DFT results

| Crystal | Symmetry | Case | Functional | Remark | Result |
|---|---|---|---|---|---|
| gallium nitride (GaN) | - | In on the Ga site next to Li on the Ga site, charge 0, spin 1, about C1 symmetry, nucleus: N with 3 Ga at 1.94 to 1.95 Å and 1 Li at 2.24 Å, 3.55 Å from the atom with the most spin | PBEsol on HSE06 geometries | - | isotropic ¹⁴N hyperfine coupling a 7.44 MHz; axial ¹⁴N hyperfine coupling b (A∥ = a + 2b) 10.6 MHz; quadrupole coupling eQVzz/h of ¹⁴N 1.47 MHz; net spin on the atom (in its Voronoi cell) 0.481 electrons |
| palladium monosilicide (PdSi) | Pnma, No. 62 | rearranged defect that replaces one Si with N | DFT (r2SCAN) | may depend on the cell's size | distance from the N defect atom to the nearest Pd site of the perfect lattice 1.22 Å |
| nickel monoaluminide (NiAl) | Pm-3m, No. 221 | dissolved Re, rich limits from the elemental reference phases or the onset of spontaneous vacancy formation, neglecting secondary compound phases | PBEsol on r²SCAN geometries | the same calculation in r2SCAN missed its lab check | equilibrium activation energy of diffusion by Ni vacancies, from its most stable site (Ni-rich) 4.75 eV; equilibrium activation energy of diffusion by Ni vacancies, from its most stable site (Al-rich) 3.43 eV |
| elementary step *SiH2I2 → *SiHI2 + *H on Si-terminated C54-TiSi2(111) in the presence of 4.4 preadsorbed CH3CH(CH3)O per nm² | - | cell cross-section 1.36 nm^2 | rev-vdW-DF2 | the layer has a lower arrangement that the search missed; the surface itself rearranges; counts from the reactant's rearranged layer; the top may be too high, as its layer is in a higher form than the reactant's; the search may have missed a lower arrangement of the layer | Si-H distance in the transition state (breaking bond) 2.42 Å; magnitude of the transition state's imaginary frequency (rigid slab) 3 cm-1; net Bader charge on the adsorbate in the transition state -1.12 e; zero-point correction to the forward barrier -0.08 eV |